{"compound": "rutile SnO₂", "space_group": "P4₂/mnm", "system": "Au-for-Sn substitution (Au_Sn), defect charge of +1", "method": "DFT-PBEsol", "nearest-neighbor Au–O distance (6 O atoms) [Å]": 2.01, "stretching force constant between gold and each of its 6 nearest oxygen atoms [eV/Å²]": 12.1}
{"compound": "one K adatom on unsupported monolayer graphene bearing a divacancy in the 555-777 configuration", "system": "adsorption site, 70-atom periodic sheet", "method": "r2SCAN+rVV10", "work function on the side with the atom [eV]": 3.44}
{"compound": "monoclinic β polymorph of Ga₂O₃ (C2/m) with Ga-site Ge doping (site fraction 8.33%, dopant density 3.2×10²¹/cm³)", "system": "ordered neutral dopants, site CN = 4 (O neighbors), undoped-host lattice (r2SCAN), site sym. m, w/o SOC", "method": "TASK on r2SCAN geometries", "remark": "not checked against measurements; another form is close in energy, and other methods may prefer it; the Fermi level is uncertain", "Fermi level position with respect to the conduction band edge (E_F − E_c) [eV]": 1.737}
{"compound": "gas-phase reaction Zr(vinyl)(OMe)3 → ZrH(OMe)3 + C2H2", "method": "transition-state theory on CCSD(T)//PBE0-D3(BJ)", "remark": "not checked against measurements", "log10(k∞/s⁻¹) at 200 °C": -8.4, "log10(k∞/s⁻¹) at 300 °C": -4.5, "log10(k∞/s⁻¹) at 400 °C": -1.8}
{"compound": "hydroxylated α-cristobalite SiO₂(101) (single silanols, 4.9 OH/nm²)", "system": "C atom (in a molecule with no bond to the surface; bonded to 2 H and 2 C; C-C 1.52 to 1.53 Å) of intact adsorbed BuPO3H2, θ = 0.61 nm⁻²", "method": "HSE06 ΔSCF on r2SCAN+rVV10 geometries", "remark": "not checked against measurements", "core-level C 1s binding-energy shift (relative to C bonded to 2 H and 2 C in gaseous BuPO3H2, 1.52 and 1.52 Å from its heavy neighbours) [eV]": -0.36}
{"compound": "zinc-blende BP", "space_group": "F4̄3m", "system": "Sb-for-B substitution (Sb_B)", "method": "G0W0 from r2SCAN + r2SCAN relaxation energies", "remark": "not converged with the cell's size; not checked against measurements", "(1+/0) donor level above the valence band [eV]": 1.70}
{"compound": "gaseous InH2(AsH3)⁻", "system": "singlet, anion of: (arsine)dihydridoindium", "method": "ωB97X-D3(BJ)", "vibrational zero-point energy [eV]": 0.873, "minimum harmonic frequency ω_min [cm⁻¹]": 65, "highest vibrational frequency in the harmonic approximation [cm⁻¹]": 2262}
{"compound": "Si(100) 2×1 with both atoms of every dimer bearing one H", "system": "etch step (*Si)2(*SiH)SiH + MeOH(g) → (*Si)2(*SiH)Si(OCH3) + H2(g) (MeOH replacing H), cell area 1.18 nm²", "method": "HSE06-D3(BJ)//r2SCAN+rVV10", "remark": "r2SCAN+rVV10 missed its lab check on barriers", "activation barrier relative to the adsorbed state [eV]": 1.51, "E_TS relative to the separated reactants [eV]": 1.24, "reverse activation energy from the adsorbed products [eV]": 1.95, "overall barrier including desorption (largest rise from any state to a later one) [eV]": 1.51}
{"compound": "the transition state of the gas-phase reaction Mo(N(CH3)2)4 + SiH3NHSiH3 → Mo(N(SiH3)2)(N(CH3)2)3 + HN(CH3)2", "system": "singlet path; second reactant: a molecular model of an imide bridge; surface modeled: silicon nitride", "method": "ωB97X-D3(BJ)", "length of the developing hydrogen–nitrogen bond [Å]": 1.33, "Mayer bond order between the bond-forming H and N atoms": 0.39}
{"compound": "zinc-blende AlP", "space_group": "F-43m", "system": "Sb on Al's site, neutral", "method": "HSE06 (partly with r2SCAN force constants) + T-matrix and Boltzmann transport", "remark": "the same calculation in r2SCAN missed its lab check; from a small supercell, whose images affect the defect strongly; rough, as an atom is too loosely held to be harmonic; the force constants are rough", "κ_lat(300 K) at a defect concentration of 1×10¹⁷ cm⁻³ [W m⁻¹ K⁻¹]": 104, "lattice thermal conductivity (LTC) with 1 × 10^18 defects/cm^3 at T = 300 K [W m⁻¹ K⁻¹]": 97.0, "lattice thermal conductivity at 300 K for a defect concentration of 1 × 10¹⁹ cm⁻³ [W m⁻¹ K⁻¹]": 70.7, "lattice heat conductivity for 1 × 10²⁰ defects per cubic centimetre at 300 K [W m⁻¹ K⁻¹]": 27.8, "lattice thermal conductivity at 300 K for a defect concentration of 1 × 10²¹ cm⁻³ [W m⁻¹ K⁻¹]": 6.61}
{"compound": "Mo(CH₃)F₄ on Mo(110)", "method": "optB88-vdW//rev-vdW-DF2", "remark": "the same calculation in rev-vdW-DF2 missed its lab check; some starts fell apart, so it may be short-lived", "ΔE_form (ref. Mo(s), CH₄(g), HF(g), H₂(g)) [eV]": -3.69}
{"compound": "HfZrO4", "space_group": "Cmmm", "system": "Mg on Zr's site, with the pure elements as reservoirs", "method": "r2SCAN with HSE06 band edges", "remark": "not checked against measurements", "formation energy ΔE_f with the Fermi level at the center of the bandgap [eV]": 3.97, "most stable charge state with the Fermi level at midgap [e]": -2}
{"compound": "supported Ru_3 cluster on bare β-phase Mo₂N(001)", "system": "lowest-energy geometry found, no chemical reaction with the support", "method": "r2SCAN+rVV10", "remark": "this method missed its lab check; rests on an intact structure that is metastable against reacting with the surface; the slab's magnetism may be an artefact", "island binding energy per atom with respect to well-separated adatoms (> 0 if bound) [eV]": 0.15, "E_detach (one atom to an isolated adatom) [eV]": 0.61, "formation energy per atom relative to the bulk metal [eV]": 1.47, "E_bind per atom, free-atom reference (positive = stable) [eV]": 5.20}
{"compound": "m-HfO₂", "system": "Cu-for-Hf substitution (Cu_Hf), charge -2, spin 1/2, about C1 symmetry, nucleus: O with 1 Cu at 2.11 Å and 3 Hf at 2.12 to 2.22 Å, 2.11 Å from the atom with the most spin", "method": "r2SCAN on HSE06 geometries", "remark": "in a test radical the isotropic part was over 25% off the all-electron value", "¹⁷O A_iso [MHz]": -45.5, "axial component of the ¹⁷O hyperfine tensor, (A∥ − A_iso)/2 [MHz]": -14.0}
{"compound": "amorphous phase of In-Ga-Zn-O with 3:1:1 cation stoichiometry", "system": "Ga atom (bonded to 4 O; 2.35 Å from the defect) at an O vacancy holding two H (charge +2; as one H on metal and a hydroxyl; the missing O was bonded to 3 In and 1 Ga; nearest metals Ga at 1.7 Å, In at 2.3 Å, In at 2.6 Å, In at 2.9 Å and In at 3.3 Å)", "method": "DFT-r2SCAN", "remark": "not checked against measurements; a learned potential made the glass; without the cell's charged background, about 0.2 eV higher per unit of positive charge; with the core hole its sign may differ", "initial-state chemical shift of the Ga 1s binding energy from its mean in the defect-free film [eV]": 0.04, "initial-state Ga 1s core-level shift (CLS) from the same atom's binding energy in the pristine structure [eV]": 0.24}
{"compound": "amorphous phase of In-Ga-Zn-O with 1:1:2 cation stoichiometry", "system": "O atom (neighbours Zn at 1.94 Å (which has 4 O), Zn at 2.02 Å (4 O), Zn at 2.05 Å (4 O), In at 2.14 Å (6 O)), sample 4, generated by quenching, no defect introduced", "method": "LAK ΔSCF on r2SCAN geometries", "remark": "not checked against measurements; a learned potential made the glass", "O 1s core-level binding energy shift relative to the O average in the defect-free film [eV]": -0.34}
{"compound": "amorphous Ga₂O₃ (a-Ga₂O₃)", "system": "O atom (bonded to 3 Ga at 1.85 to 1.92 Å), sample 1, generated by quenching, no defect introduced", "method": "LAK on r2SCAN geometries", "remark": "such values missed their lab check; a learned potential made the glass", "¹⁷O quadrupole coupling constant (C_Q) [MHz]": 4.63}
{"compound": "Mg1 O1", "system": "Ni interstitial (Niᵢ), in the lowest-energy configuration along its migration path", "method": "DFT-r2SCAN", "remark": "not checked against measurements", "lowest principal elastic dipole moment at charge 0 (positive sign: defect expands the lattice) [eV]": 14.3, "second-largest principal component of the elastic dipole tensor for charge state 0 (positive if the defect expands the lattice) [eV]": 22.5, "largest eigenvalue of the defect force-dipole tensor at charge 0 (positive when the defect expands the lattice) [eV]": 36.3}
{"compound": "F_O in amorphous In-Ga-Zn-O (In:Ga:Zn = 1:1:4)", "system": "O site, d(O–Ga) = 1.84, 1.88 Å and d(O–Zn) = 2.02, 2.25 Å in the pristine structure", "method": "DFT-HSE06", "remark": "a learned potential made the glass; not checked against measurements; one site in one model; includes a lasting rearrangement of the glass", "(1+/1-) transition level below the conduction band [eV]": -0.88}
{"compound": "hexagonal Co", "space_group": "P6₃/mmc", "system": "N atoms dispersed at random in the lattice interstices, 3.1 defects per 100 lattice sites, initialized ferromagnetically", "method": "DFT-PBEsol", "average local moment magnitude [μ_B]": 1.47, "largest absolute magnetic moment on any atom [μ_B]": 1.70}
{"compound": "N interstitial at the (011) twin boundary of MnP-type NiSi", "system": "solute coverage of 1.51 nm⁻²", "method": "PBEsol + Landauer transport", "remark": "the same calculation in r2SCAN missed its lab check on pure metals' clean boundaries; may not be converged", "additional specific resistance due to the solute [fΩ m²]": 0.020, "ASR (area-specific resistance) [fΩ m²]": 1.81, "1 − T̄ (T̄ = mean electron transmission probability) [%]": 50.7, "specific Landauer conductance (per unit area) [×10¹⁵ S/m²]": 0.2810}
{"compound": "Al", "space_group": "Fm-3m", "system": "free-standing 0.87 nm diameter [100] nanowire, 15 atoms per repeat", "method": "RPBE on rescaled r2SCAN geometries", "DOS at E_F [states/(eV atom)]": 0.528}
{"compound": "amorphous WO₃, OH coverage 4.1 nm⁻² (native WOx model)", "system": "bis(ethylcyclopentadienyl)ruthenium adsorbed on a full inhibitor layer of butylphosphonic acid (bound by BuPO3H2 + OH* → PC4H10O3* + H2O; 1.4 per nm²), supercell area of 1.46 nm²", "method": "rev-vdW-DF2//r2SCAN+rVV10", "remark": "not checked against measurements; its electronic state is in doubt; one patch of a glass that a learned potential made", "non-dissociative adsorption energy (negative if bound) [eV]": -0.86}
{"compound": "monoclinic Ga1 In1 O4 Zn1", "space_group": "P2/m", "system": "Al-for-Zn substitution (Al_Zn), Ga and Zn ordered in rows, charge +1, atom: O with 1 Al at 1.83 Å and 2 Ga at 1.96 to 1.97 Å, 1.8 Å from the defect", "method": "DFT-r2SCAN", "O Bader charge q (ground state) [e]": -1.44, "O Bader charge variation ΔQ with respect to the perfect lattice [e]": -0.14}